Calculated properties

Crystal & Space group & Method & Remark & Result \\
\hline
triclinic Cl$_{6}$FeIn & P$\bar{1}$ & DFT-HSE06 & - & max. Γ phonon freq. (computed cell) 320.2 cm^-1 \\
Hg4SSeTe2 & P-42m & DFT-PBEsol & - & max. Γ phonon freq. (computed cell) 225.2 cm^-1 \\
fergusonite LuNbO$_{4}$ & - & MACE-MPA-0 (machine-learned potential) & - & max. Γ phonon freq. (computed cell) 785.9 cm^-1 \\
InCdBiBr2Cl4 & C2 & DFT-HSE06 & - & max. Γ phonon freq. (computed cell) 226.4 cm^-1; ΔE$_{mix}$ vs. P312 InCdBiCl$_{6}$ and P312 InCdBiBr$_{6}$ 0.921 meV/atom \\
tetragonal AgAuCuPSe$_{4}$ & I$\bar{4}$ & DFT-r2SCAN & - & max. Γ phonon freq. (computed cell) 350.3 cm^-1 \\
tetragonal CuTi$_{4}$Zn & P4/mmm & PET-OMat-S (machine-learned potential) & - & max. Γ phonon freq. (computed cell) 278.6 cm^-1 \\
tetragonal NiO$_{2}$Rb$_{2}$ & I4/mmm & PET-OMat-S (machine-learned potential) & - & max. Γ phonon freq. (computed cell) 761.8 cm^-1 \\
TiS & Cmcm & MACE-MPA-0 (machine-learned potential) & - & max. Γ phonon freq. (computed cell) 354.0 cm^-1 \\
tetragonal LaO$_{4}$Ta & I4$_{1}$/amd & DFT-PBEsol & - & max. Γ phonon freq. (computed cell) 891.2 cm^-1 \\
orthorhombic LaPdRhTi$_{2}$ & Fmm2 & PET-MAD-S 1.6 (machine-learned potential) & - & max. Γ phonon freq. (computed cell) 307.4 cm^-1 \\
Ti2CoS3 & P6322 & PET-OMat-S (machine-learned potential) & not the ground state & max. Γ phonon freq. (computed cell) 386.3 cm^-1 \\
rhombohedral AlNaO$_{6}$PbSn & R3 & DFT-HSE06 & - & max. Γ phonon freq. (computed cell) 711.9 cm^-1; ΔE$_{mix}$ vs. R3 NaAlPb$_{2}$O$_{6}$ and R3 NaAlSn$_{2}$O$_{6}$ -7.555 meV/atom \\
AgCl$_{6}$Cs$_{2}$In double perovskite & Fm$\bar{3}$m & DFT-PBEsol & - & max. Γ phonon freq. (computed cell) 275.6 cm^-1 \\
rhombohedral BiF$_{6}$K$_{2}$Rb & R3 & DFT-r2SCAN & - & max. Γ phonon freq. (computed cell) 425.9 cm^-1; ΔE$_{mix}$ vs. R3 Rb$_{3}$BiF$_{6}$ and R3 K$_{3}$BiF$_{6}$ 2.042 meV/atom \\
galena (PbS) & Fm$\bar{3}$m & rev-vdW-DF2 & - & max. Γ phonon freq. (computed cell) 225.1 cm^-1 \\
monoclinic Hg$_{2}$I$_{2}$O$_{4}$PSb & Pm & HSE06+D3 & - & max. Γ phonon freq. (computed cell) 850.6 cm^-1 \\
orthorhombic AlGaSrTe$_{4}$ & I222 & DFT-r2SCAN & - & max. Γ phonon freq. (computed cell) 324.2 cm^-1; ΔE$_{mix}$ vs. I422 SrAl$_{2}$Te$_{4}$ and I422 SrGa$_{2}$Te$_{4}$ 1.478 meV/atom \\
monoclinic Pb$_{2}$S$_{2}$SeSn$_{2}$Te & Cm & DFT-r2SCAN & - & max. Γ phonon freq. (computed cell) 190.0 cm^-1; ΔE$_{mix}$ vs. Cm Pb$_{2}$Sn$_{2}$S$_{3}$Se and Cm Pb$_{2}$Sn$_{2}$Te$_{3}$Se 13.51 meV/atom \\
tetragonal CaO$_{8}$SrW$_{2}$ & I$\bar{4}$ & DFT-r2SCAN & - & max. Γ phonon freq. (computed cell) 932.4 cm^-1; ΔE$_{mix}$ vs. I41/a SrWO$_{4}$ and I41/a CaWO$_{4}$ 8.438 meV/atom \\
Pb2FeNbO6 & Fm-3m & PET-OMat-S (machine-learned potential) & not the ground state & max. Γ phonon freq. (computed cell) 857.5 cm^-1 \\
orthorhombic Ag$_{4}$BaCaSn$_{4}$ & Cmmm & MACE-MPA-0 (machine-learned potential) & - & max. Γ phonon freq. (computed cell) 163.9 cm^-1; ΔE$_{mix}$ vs. I4/mmm BaAg$_{2}$Sn$_{2}$ and I4/mmm CaAg$_{2}$Sn$_{2}$ 9.619 meV/atom \\
orthorhombic PdPt$_{2}$Si & Fmmm & MACE-MPA-0 (machine-learned potential) & - & max. Γ phonon freq. (computed cell) 367.8 cm^-1 \\
trigonal BaGa$_{4}$O$_{8}$Sr & P$\bar{3}$1m & r²SCAN+D4 & - & max. Γ phonon freq. (computed cell) 860.0 cm^-1 \\
rhombohedral AsSi & R$\bar{3}$m & rVV10 & - & max. Γ phonon freq. (computed cell) 503.4 cm^-1 \\
cubic Si$_{7}$Sn & P$\bar{4}$3m & DFT-r2SCAN & - & max. Γ phonon freq. (computed cell) 486.3 cm^-1; enthalpy of mixing ΔH$_{mix}$ with respect to pure Fd$\bar{3}$m silicon and Fd$\bar{3}$m tin 80.39 meV/atom \\
SrCaSb2N2 & Pm & DFT-PBEsol & - & max. Γ phonon freq. (computed cell) 641.7 cm^-1; ΔE$_{mix}$ vs. P21/m CaSbN and P21/m SrSbN 22.59 meV/atom \\
orthorhombic Al$_{2}$O$_{3}$S$_{5}$W$_{2}$ & Imm2 & DFT-r2SCAN & - & max. Γ phonon freq. (computed cell) 729.3 cm^-1 \\
HfZrCl4 & Pm & r²SCAN+D3(BJ) & - & max. Γ phonon freq. (computed cell) 335.6 cm^-1; ΔE$_{mix}$ vs. R3m ZrCl$_{2}$ and R3m HfCl$_{2}$ -0.123 meV/atom \\
YRuCoB2 & I-4m2 & SevenNet-l3i5 (machine-learned potential) & - & max. Γ phonon freq. (computed cell) 573.8 cm^-1 \\
triclinic As$_{3}$Ba$_{2}$Bi$_{2}$Sb & P1 & DFT-PBEsol & - & max. Γ phonon freq. (computed cell) 211.0 cm^-1; ΔE$_{mix}$ vs. C2/m BaAs$_{2}$Bi and C2/m BaSb$_{2}$Bi 5.369 meV/atom \\
Au4Sn & I-42m & PET-OMat-S (machine-learned potential) & - & max. Γ phonon freq. (computed cell) 162.0 cm^-1 \\
wurtzite HgSe & P6$_{3}$mc & DFT-r2SCAN & - & max. Γ phonon freq. (computed cell) 174.4 cm^-1 \\